HSE06 on r2SCAN geometries gives a Ga atom (neighbours O at 1.83, 1.89, 1.90 and 1.91 Å; H at 1.74 Å; nearest metal In at 2.90 Å; 1.74 Å from the defect) at interstitial H (charge -1; as H on metal; nearest metals Ga at 1.7 Å, In at 1.9 Å, In at 2.4 Å, Ga at 2.9 Å and Ga at 3.4 Å) in amorphous indium-gallium oxide (1:2 In:Ga) (remark: such values missed their lab check; a learned potential made the glass; usually not the lowest form at this charge) a quadrupole interaction constant C_Q of the ⁷¹Ga nucleus of 19.0 MHz and an asymmetry parameter η of the electric field gradient tensor of 0.18. HSE06 on r2SCAN geometries gives a Ga atom (bonded to 4 O at 1.80 to 1.88 Å) in amorphous Ga-Zn oxide (Ga:Zn = 2:1) (defect-free, quenched sample 8) (remark: such values missed their lab check; a learned potential made the glass) a quadrupole interaction constant C_Q of the ⁷¹Ga nucleus of -19.2 MHz. r2SCAN gives a Ga atom (bonded to 5 O at 1.89 to 2.01 Å) in amorphous Ga-Zn oxide (Ga:Zn = 5:1) (defect-free, quenched sample 8) (remark: such values missed their lab check; a learned potential made the glass; the sign means little, as η is near 1) a quadrupole interaction constant C_Q of the ⁷¹Ga nucleus of 12.2 MHz and an asymmetry parameter η of the electric field gradient tensor of 0.91. r2SCAN predicts that a Ga atom (bonded to 5 O; 3.95 Å from the defect) at interstitial H (charge -1; as H on metal; nearest metals Zn at 1.6 Å, Ga at 1.8 Å, Ga at 2.6 Å, Ga at 3.2 Å and In at 3.2 Å) in amorphous In-Ga-Zn oxide (In:Ga:Zn = 1:2:1) (remark: such values missed their lab check; a learned potential made the glass; usually not the lowest form at this charge; includes a lasting rearrangement of the glass) has a quadrupole interaction constant C_Q of the ⁷¹Ga nucleus of -17.9 MHz and an asymmetry parameter η of the electric field gradient tensor of 0.74. HSE06 on r2SCAN geometries predicts that a Ga atom (bonded to 5 O; 2.72 Å from the defect) at interstitial H (charge -1; as H on metal; nearest metals In at 1.8 Å, Ga at 2.2 Å, Ga at 2.5 Å, Ga at 2.7 Å and In at 2.8 Å) in amorphous In-Ga-Zn-O (In:Ga:Zn = 1:4:1) (remark: such values missed their lab check; a learned potential made the glass; usually not the lowest form at this charge; includes a lasting rearrangement of the glass) has a quadrupole interaction constant C_Q of the ⁷¹Ga nucleus of -9.0 MHz. LAK on r2SCAN geometries gives a Ga atom (bonded to 4 O; 3.35 Å from the defect) at interstitial H (charge -1; as H on metal; nearest metals Ga at 1.5 Å, Ga at 2.7 Å, Ga at 2.9 Å, In at 3.2 Å and Ga at 3.3 Å) in amorphous indium-gallium oxide (1:5 In:Ga) (remark: such values missed their lab check; a learned potential made the glass; usually not the lowest form at this charge; includes a lasting rearrangement of the glass) a quadrupole interaction constant C_Q of the ⁷¹Ga nucleus of 33.9 MHz. r2SCAN gives a Ga atom (bonded to 4 O; 2.57 Å from the defect) at interstitial H (charge -1; as a hydroxyl; nearest metals Ga at 2.6 Å, Ga at 2.7 Å, In at 2.7 Å, In at 2.8 Å and In at 3.2 Å) in amorphous In-Ga-Zn oxide (In:Ga:Zn = 3:1:1) (remark: such values missed their lab check; a learned potential made the glass; metals trap two of the electrons, and in HSE06 such forms are almost never as stable as charge +1) a quadrupole interaction constant C_Q of the ⁷¹Ga nucleus of -15.4 MHz and an asymmetry parameter η of the electric field gradient tensor of 0.16. LAK on r2SCAN geometries gives a Ga atom (bonded to 4 O; 2.55 Å from the defect) at an O vacancy (charge +2; the missing O was bonded to 1 Ga and 2 Zn; nearest metals Zn at 2.3 Å, Zn at 2.4 Å, Ga at 2.5 Å, Zn at 2.9 Å and Ga at 3.0 Å) in amorphous In-Ga-Zn oxide (In:Ga:Zn = 1:3:6) (remark: such values missed their lab check; a learned potential made the glass) a quadrupole interaction constant C_Q of the ⁷¹Ga nucleus of 25.6 MHz.